At the PBEsol level, tetragonal NaCa3Mn8Si8 in P4/mmm shows a net magnetic moment of 0.00 μB/atom.